formula, space group, measured, method, formation energy from the elements [eV per atom]
Ag3Sn, Pmm2, Ag3Sn (Pmmn): formation enthalpy -16.8 kJ/mol (298 K), r²SCAN, 0.07